Simulation summary

We ran DFT-r2SCAN on Ta2CaO6 in Fm-3m and found that its electron density-of-states effective mass is 1.5 m_0, its effective conduction band density of states (300 K) is 4.6e+19 per cm³, its gap to the next-higher conduction band is 0.00 eV, its hole mass is 2.2 m_0, its m*_DOS,h is 8.4 m_0 and its effective DOS N_v (T = 300 K) is 6.1e+20 per cm³.

We ran r²SCAN+rVV10 on Pa2LiRb3Te6 in C2/m and found that its electron density-of-states effective mass is 17 m_0, its effective conduction band density of states (300 K) is 1.8e+21 per cm³, its energy distance to the next-lowest conduction band with the same spin orientation is 0.00 eV, its m*_DOS,h is 28 m_0, its effective DOS N_v (T = 300 K) is 3.7e+21 per cm³ and its VB1–VB2 splitting in the spin channel of the VBM is 1.15 eV.

We ran DFT-r2SCAN on InNi2Zr2Sb in Pm and found that its electron density-of-states effective mass is 1.1 m_0, its effective conduction band density of states (300 K) is 3.1e+19 per cm³, its gap to the next-higher conduction band is 0.02 eV, its hole mass is 1.3 m_0, its m*_DOS,h is 2.0 m_0 and its effective DOS N_v (T = 300 K) is 7.3e+19 per cm³.

When ZrAg3CsSe4 in P-43m is calculated with r²SCAN+rVV10, the electron density-of-states effective mass is 0.30 m_0, the effective conduction band density of states (300 K) is 4.1e+18 per cm³, the gap to the next-higher conduction band is 1.30 eV, the hole mass is 0.92 m_0, the m*_DOS,h is 2.3 m_0 and the effective DOS N_v (T = 300 K) is 8.7e+19 per cm³.

When AlRuFeNb in F-43m is calculated with DFT-r2SCAN, the electron density-of-states effective mass is 0.44 m_0, the effective conduction band density of states (300 K) is 7.2e+18 per cm³, the gap to the next-higher conduction band is 0.38 eV, the hole mass is 0.54 m_0, the m*_DOS,h is 1.2 m_0 and the effective DOS N_v (T = 300 K) is 3.2e+19 per cm³.

We ran DFT-r2SCAN on YCrPaO6 in P312 and found that its electron density-of-states effective mass is 2.8 m_0, its effective conduction band density of states (300 K) is 1.2e+20 per cm³, its energy distance to the next-lowest conduction band with the same spin orientation is 1.47 eV, its hole mass is 8.8 m_0, its m*_DOS,h is 16 m_0 and its effective DOS N_v (T = 300 K) is 1.6e+21 per cm³.

We ran r²SCAN+U on LaNiTeO6 in C2 and found that its electron density-of-states effective mass is 2.9 m_0, its effective conduction band density of states (300 K) is 1.2e+20 per cm³, its energy distance to the next-lowest conduction band with the same spin orientation is 3.13 eV, its separation between the spin-up and spin-down conduction band minima is 1.62 eV, its hole mass is 5.2 m_0 and its m*_DOS,h is 4.1 m_0.

When Ti4Rb2O9 in C2/m is calculated with DFT-r2SCAN, the electron density-of-states effective mass is 5.7 m_0, the effective conduction band density of states (300 K) is 3.4e+20 per cm³, the gap to the next-higher conduction band is 0.05 eV, the hole mass is 9.8 m_0, the m*_DOS,h is 11 m_0 and the effective DOS N_v (T = 300 K) is 8.9e+20 per cm³.

When SnMnK2Te4 in I-42m is calculated with r²SCAN+rVV10, the electron density-of-states effective mass is 0.41 m_0, the effective conduction band density of states (300 K) is 6.6e+18 per cm³, the energy distance to the next-lowest conduction band with the same spin orientation is 0.53 eV, the hole mass is 1.3 m_0, the m*_DOS,h is 3.0 m_0 and the effective DOS N_v (T = 300 K) is 1.3e+20 per cm³.

When HfZnN2 in I41/amd is calculated with DFT-r2SCAN, the electron density-of-states effective mass is 0.57 m_0, the effective conduction band density of states (300 K) is 1.1e+19 per cm³, the gap to the next-higher conduction band is 0.01 eV, the hole mass is 0.60 m_0, the m*_DOS,h is 1.7 m_0 and the effective DOS N_v (T = 300 K) is 5.7e+19 per cm³.

When RhHgCsF6 in P312 is calculated with DFT-r2SCAN, the electron density-of-states effective mass is 1.1 m_0, the effective conduction band density of states (300 K) is 3e+19 per cm³, the gap to the next-higher conduction band is 0.85 eV, the m*_DOS,h is 44 m_0, the effective DOS N_v (T = 300 K) is 7.3e+21 per cm³ and the energy offset between the first and second valence bands is 0.00 eV.

When LiBa2TcN4 in P21/m is calculated with DFT-r2SCAN, the electron density-of-states effective mass is 0.95 m_0, the effective conduction band density of states (300 K) is 2.3e+19 per cm³, the gap to the next-higher conduction band is 0.98 eV, the hole mass is 4.8 m_0, the m*_DOS,h is 8.4 m_0 and the effective DOS N_v (T = 300 K) is 6.1e+20 per cm³.

When Rb2BaSe2O6 in R-3m is calculated with r²SCAN+rVV10, the electron density-of-states effective mass is 4.3 m_0, the effective conduction band density of states (300 K) is 2.3e+20 per cm³, the gap to the next-higher conduction band is 0.44 eV, the hole mass is 2.1 m_0, the m*_DOS,h is 4.1 m_0 and the effective DOS N_v (T = 300 K) is 2.1e+20 per cm³.

When FeMgB14 in Imma is calculated with DFT-r2SCAN, the electron density-of-states effective mass is 0.55 m_0, the effective conduction band density of states (300 K) is 1e+19 per cm³, the energy distance to the next-lowest conduction band with the same spin orientation is 0.16 eV, the hole mass is 6.7 m_0, the m*_DOS,h is 11 m_0 and the effective DOS N_v (T = 300 K) is 8.6e+20 per cm³.

We ran DFT-r2SCAN on La2As4O9 in P-1 and found that its electron density-of-states effective mass is 3.5 m_0, its effective conduction band density of states (300 K) is 1.6e+20 per cm³, its gap to the next-higher conduction band is 0.11 eV, its hole mass is 2.5 m_0, its m*_DOS,h is 5.1 m_0 and its effective DOS N_v (T = 300 K) is 2.9e+20 per cm³.

When C14H16N10O8S2 in P-1 is calculated with r²SCAN+rVV10, the electron density-of-states effective mass is 4.5 m_0, the effective conduction band density of states (300 K) is 2.4e+20 per cm³, the gap to the next-higher conduction band is 0.12 eV, the hole mass is 28 m_0, the m*_DOS,h is 13 m_0 and the effective DOS N_v (T = 300 K) is 1.1e+21 per cm³.

We ran r²SCAN+rVV10 on C12H17OP in P21 and found that its electron density-of-states effective mass is 6.7 m_0, its effective conduction band density of states (300 K) is 4.3e+20 per cm³, its gap to the next-higher conduction band is 0.00 eV, its hole mass is 4.0 m_0, its m*_DOS,h is 7.1 m_0 and its effective DOS N_v (T = 300 K) is 4.7e+20 per cm³.

We ran DFT-r2SCAN on Rb2PtC2 in P-3m1 and found that its electron density-of-states effective mass is 1.0 m_0, its effective conduction band density of states (300 K) is 2.5e+19 per cm³, its gap to the next-higher conduction band is 0.89 eV, its hole mass is 0.48 m_0, its m*_DOS,h is 11 m_0 and its effective DOS N_v (T = 300 K) is 8.9e+20 per cm³.

We ran r²SCAN+rVV10 on C19H15NO4 in P-1 and found that its electron density-of-states effective mass is 4.2 m_0, its effective conduction band density of states (300 K) is 2.2e+20 per cm³, its gap to the next-higher conduction band is 0.30 eV, its hole mass is 10 m_0, its m*_DOS,h is 6.5 m_0 and its effective DOS N_v (T = 300 K) is 4.1e+20 per cm³.

When EuKI3 in Cmcm is calculated with r²SCAN+rVV10, the electron density-of-states effective mass is 0.48 m_0, the effective conduction band density of states (300 K) is 8.4e+18 per cm³, the energy distance to the next-lowest conduction band with the same spin orientation is 0.06 eV, the separation between the spin-up and spin-down conduction band minima is 0.49 eV, the hole mass is 35 m_0 and the m*_DOS,h is 22 m_0.

When Cu2Ba2SeSF2 in P4mm is calculated with DFT-r2SCAN, the electron density-of-states effective mass is 0.57 m_0, the effective conduction band density of states (300 K) is 1.1e+19 per cm³, the gap to the next-higher conduction band is 0.33 eV, the hole mass is 1.1 m_0, the m*_DOS,h is 4.0 m_0 and the effective DOS N_v (T = 300 K) is 2e+20 per cm³.

We ran DFT-r2SCAN on Al2CaB28 in P1 and found that its electron density-of-states effective mass is 1.2 m_0, its effective conduction band density of states (300 K) is 3.5e+19 per cm³, its gap to the next-higher conduction band is 0.81 eV, its hole mass is 1.2 m_0, its m*_DOS,h is 2.1 m_0 and its effective DOS N_v (T = 300 K) is 7.7e+19 per cm³.

When C13H22O3 in P21 is calculated with r²SCAN+rVV10, the electron density-of-states effective mass is 21 m_0, the effective conduction band density of states (300 K) is 2.4e+21 per cm³, the gap to the next-higher conduction band is 0.00 eV, the hole mass is 14 m_0, the m*_DOS,h is 11 m_0 and the effective DOS N_v (T = 300 K) is 8.7e+20 per cm³.

We ran r²SCAN+rVV10 on CaRb6I8 in R-3 and found that its electron density-of-states effective mass is 0.36 m_0, its effective conduction band density of states (300 K) is 5.4e+18 per cm³, its gap to the next-higher conduction band is 0.62 eV, its hole mass is 11 m_0, its m*_DOS,h is 14 m_0 and its effective DOS N_v (T = 300 K) is 1.4e+21 per cm³.

We ran r²SCAN+rVV10 on NaKSe3 in Cmc21 and found that its electron density-of-states effective mass is 1.9 m_0, its effective conduction band density of states (300 K) is 6.5e+19 per cm³, its gap to the next-higher conduction band is 0.60 eV, its hole mass is 1.7 m_0, its m*_DOS,h is 4.4 m_0 and its effective DOS N_v (T = 300 K) is 2.3e+20 per cm³.

When TiZr2O6 in P42/mnm is calculated with DFT-r2SCAN, the electron density-of-states effective mass is 8.9 m_0, the effective conduction band density of states (300 K) is 6.7e+20 per cm³, the gap to the next-higher conduction band is 0.00 eV, the hole mass is 2.0 m_0, the m*_DOS,h is 2.0 m_0 and the effective DOS N_v (T = 300 K) is 7.3e+19 per cm³.

We ran DFT-r2SCAN on CoAsTe in Pbca and found that its electron density-of-states effective mass is 1.5 m_0, its effective conduction band density of states (300 K) is 4.6e+19 per cm³, its gap to the next-higher conduction band is 0.02 eV, its hole mass is 0.58 m_0, its m*_DOS,h is 1.7 m_0 and its effective DOS N_v (T = 300 K) is 5.5e+19 per cm³.

We ran r²SCAN+rVV10 on CsKPtBi2 in Pmma and found that its electron density-of-states effective mass is 0.74 m_0, its effective conduction band density of states (300 K) is 1.6e+19 per cm³, its gap to the next-higher conduction band is 0.20 eV, its hole mass is 0.22 m_0, its m*_DOS,h is 0.62 m_0 and its effective DOS N_v (T = 300 K) is 1.2e+19 per cm³.

When C8H24FeGe4N2S10 in I-4 is calculated with r²SCAN+rVV10, the electron density-of-states effective mass is 9.3 m_0, the effective conduction band density of states (300 K) is 7.1e+20 per cm³, the energy distance to the next-lowest conduction band with the same spin orientation is 0.11 eV, the hole mass is 3.7 m_0, the m*_DOS,h is 3.0 m_0 and the effective DOS N_v (T = 300 K) is 1.3e+20 per cm³.

When 2H-CrSe2 is calculated with r²SCAN+rVV10, the electron density-of-states effective mass is 4.4 m_0, the effective conduction band density of states (300 K) is 2.3e+20 per cm³, the energy distance to the next-lowest conduction band with the same spin orientation is 0.00 eV, the hole mass is 1.1 m_0, the m*_DOS,h is 2.9 m_0 and the effective DOS N_v (T = 300 K) is 1.3e+20 per cm³.

When WSe6AtCl6 in P-1 is calculated with r²SCAN+rVV10, the electron density-of-states effective mass is 2.9 m_0, the effective conduction band density of states (300 K) is 1.2e+20 per cm³, the energy distance to the next-lowest conduction band with the same spin orientation is 0.09 eV, the hole mass is 7.4 m_0, the m*_DOS,h is 7.8 m_0 and the effective DOS N_v (T = 300 K) is 5.5e+20 per cm³.

When GaCuIrTa in F-43m is calculated with DFT-r2SCAN, the electron density-of-states effective mass is 3.7 m_0, the effective conduction band density of states (300 K) is 1.8e+20 per cm³, the gap to the next-higher conduction band is 0.04 eV, the hole mass is 0.95 m_0, the m*_DOS,h is 5.1 m_0 and the effective DOS N_v (T = 300 K) is 2.9e+20 per cm³.